{"compound": "near-interface V_Ge at pseudomorphic Ge on the (001) face of Si", "system": "2.2 Å into the Ge from interface 1, at a site bonded to 4 Ge", "method": "HISS", "remark": "one site in one model; shallow levels aren't counted", "ground-state charge state in the p-type limit (E_F at the Ge VBM) [e]": 0.00, "charge state of lowest formation energy at the Ge conduction band minimum [e]": -2}
{"compound": "monoclinic hafnium dioxide", "system": "complex of an oxygen-site vacancy and a carbon dopant on an oxygen site, on the O site with 4 Hf neighbours at a mean 2.20 Å and the O site with 3 Hf neighbours at a mean 2.08 Å, net spin 0 μB at charge +2 and 1 μB at charge +1, in a metastable form at charge +2", "method": "DD-r2SCAN", "remark": "one charge is never the lowest (negative U); a lower electronic state was found; one vibration describes it poorly; such values missed their lab check", "Huang–Rhys factor S for relaxation in charge state +2 from the geometry of charge state +1": 42, "effective vibrational quantum ħΩ at charge +2 along the generalized coordinate Q between charge states +2 and +1 [meV]": 32, "Huang–Rhys factor S for relaxation in charge state +1 from the geometry of charge state +2": 100, "effective vibrational quantum ħΩ at charge +1 along the generalized coordinate Q between charge states +2 and +1 [meV]": 32}
{"compound": "SiHCl3 adsorbate on a NiSi(111) slab with Ni/Si termination and 1.9 preadsorbed C5H5 per nm²", "system": "1.54 nm² cell", "method": "rev-vdW-DF2", "remark": "this method missed its lab check on clean surfaces", "E_ads (negative if bound) [eV]": -0.49}
{"compound": "the reaction CH3OH* → CH2OH* + H* on Ru(0001) precovered with 1.3 cod per nm²", "system": "1.59 nm² cell, cod: 1,5-cyclooctadiene", "method": "rev-vdW-DF2", "remark": "this method missed its lab check on clean surfaces' barriers; any barrier to entering the layer is left out", "transition-state energy referenced to the vapour-phase reactant [eV]": 0.15}
{"compound": "sapphire (aluminium oxide)", "system": "complex of an aluminum-site vacancy and a gallium dopant on an aluminum site, charge -1, spin 1, about C1 symmetry, nucleus: Al with 6 O at 1.83 to 1.96 Å, 1.87 Å from the atom with the most spin", "method": "r2SCAN on HSE06 geometries", "aluminum-27 nuclear quadrupole coupling eQV_zz/h [MHz]": -1.77, "N↑ − N↓ in the atom's Voronoi cell [electrons]": -0.007}
{"compound": "O adsorbed on clean cubic TaN(100), coverage 10.4 nm⁻²", "system": "reaction H2O(g) → O(surface) + H2(g), 0.77 nm² cell", "method": "RPBE//r2SCAN+rVV10", "remark": "not checked against measurements; a lower structure may exist; a rebuilt layer, which a real surface needn't reach; r2SCAN+rVV10's magnetism here may be an artefact; the slab may be too thin; the starting surface has a lower form", "cumulative average reaction energy up to this coverage, starting from zero [eV]": -1.61}
{"compound": "an extra Be atom in amorphous Ta40W35Si25", "system": "relaxed from the largest voids, mean over sites", "method": "r2SCAN meta-GGA", "remark": "not checked against measurements; a learned potential made the glass; the glass settled further at some sites", "E_sol (ref. bulk Be) [eV]": -0.14}
{"compound": "monolayer TiOF2 (NbOI2 type)", "system": "relaxed from a polar start", "method": "HSE06 on r2SCAN+rVV10 geometries", "remark": "not checked against measurements; the polar form is unstable; another form is lower than the polar one", "valence-band maximum (VBM) at Γ vs. vacuum above the slab [eV]": -9.190, "CBM at Γ vs. vacuum (top surface) [eV]": -4.477}
{"compound": "amorphous indium gallium zinc oxide with an atomic ratio of In:Ga:Zn = 1:4:1", "system": "In atom (with a share of the trapped electrons; neighbours O at 2.14, 2.19, 2.25 and 2.58 Å; H at 2.10 Å; nearest metal Ga at 2.63 Å; 1.72 Å from the defect) at an O vacancy holding one H (charge -1; as H on metal; the missing O was bonded to 1 In and 2 Ga; nearest metals In at 1.7 Å, Ga at 1.9 Å, Ga at 1.9 Å, Ga at 3.2 Å and Ga at 3.6 Å)", "method": "r2SCAN ΔSCF", "remark": "not checked against measurements; a learned potential made the glass; metals trap two of the electrons, and in HSE06 such forms are almost never as stable as charge +1; without the cell's charged background, about 0.2 eV higher per unit of positive charge", "In 3d core-level binding energy shift relative to the In average in the defect-free film [eV]": -0.31}
{"compound": "aqueous oxidation of the Ge-H bond of GeH2(GeH3)-H (a cluster model of germanium) by H2O2 with F⁻", "system": "3 further explicit waters, etchant at 1 mol/L, its parts already together, one-step oxidation", "method": "LC-ωPBE-D3(BJ)/SMD//B3LYP-D4", "remark": "this method missed its lab check; the change with temperature is unreliable; B3LYP-D4 and ωB97M-V disagree, so the saddle may be misplaced; ωB97M-V's barriers for Ge and SiGe are far above those from measured etch rates", "log10 of the pseudo-first-order Eyring rate constant per bond in s⁻¹ at 80 °C and 1 mol/L preassociated etchant": -16.7}
{"compound": "inward migration of atomic fluorine at the (110) surface of niobium", "system": "1.6 F atoms/nm², from its most stable site on the surface to that up to 2.15 Å deep", "method": "RPBE on rescaled rev-vdW-DF2 geometries", "remark": "not checked against measurements", "E_a (overall, without ZPE) [eV]": 4.02}
{"compound": "interstitial H in non-crystalline In-Si oxide of metal ratio In:Si = 14:1", "method": "DD-PBE0 + transition-state theory with r2SCAN prefactors", "remark": "a learned potential made the glass; the activation energy is too high, to judge by measurements on In-Ga-Zn oxides", "SD over samples of the activation energy for defect diffusion (charge +1, 100–400 °C) [eV]": 0.12}